Crystal; Space group; System; Theory; Remark; Result
thallium hexafluorogermanate(11-20) slab; P-3m1; t_film = 5.8 Å; DFT-r2SCAN; -; ionization energy 7.72 eV
ScZrS3; P-6c2; -; SevenNet-0 (machine-learned potential); -; bulk modulus 34 GPa
MoNi2Si2; P4/mbm; -; DFT-PBEsol; -; formation energy -0.52 eV/atom
SbS2; C2/m; -; r2SCAN+rVV10; -; computed smallest direct gap 1.647 eV
ordered Hf2NiAs0.75P0.25; Cm; -; DFT-HSE06; -; formation energy -0.92 eV/atom
Y3PtPd2Sn3; P31m; -; DFT-r2SCAN; -; "lattice constant a 7.500 Å; lattice constant c 4.012 Å"
pyrite-type iron ditelluride(001) slab; Pa-3; t_film = 6.2 Å; DFT-r2SCAN; -; "mean distance to the nearest neighbour 2.507 Å; distance between the film's outermost nuclei 4.681 Å; shortest distance between two atoms 2.506 Å"
Ta8Ni; I4/mmm; (110) surface, 6.7 Å film; EAM (force field); -; surface energy 2.05 J/m2
CoMg3In; P4/mmm; -; WC; -; density of states within about 0.4 eV of the Fermi level 0.534 states/eV per atom
ordered In0.25Ga0.625Al0.125P; P3m1; neutral In monovacancy (site 1 of 2), calculated in a cell of 48 atoms; DFT-r2SCAN; doubtful; computed widest gap near the Fermi level 0.518 eV
potassium cyanamide; C2/m; -; DFT-r2SCAN; -; computed band gap 3.86 eV
NaBa2Ta3O9; P-3m1; neutral Ta monovacancy (site 1 of 2), calculated in a cell of 30 atoms; rev-vdW-DF2; -; density of states within about 0.4 eV of the Fermi level 0.436 states/eV per atom
Sc2MnNi2; C2/m; -; DFT-PBEsol; -; "lattice constant a 6.389 Å; lattice constant b 7.652 Å; lattice constant c 4.011 Å"
Nb4GeC2Sb; P-6m2; -; vdW-DF2; -; density of states within about 0.2 eV of the Fermi level 0.535 states/eV per atom
CsHS; I4/m; -; DFT-r2SCAN; -; "computed widest gap near the Fermi level 3.891 eV; computed gap between filled and empty levels 3.891 eV"
V5W4; I4/mmm; -; rSCAN; -; density of states within about 0.4 eV of the Fermi level 1.022 states/eV per atom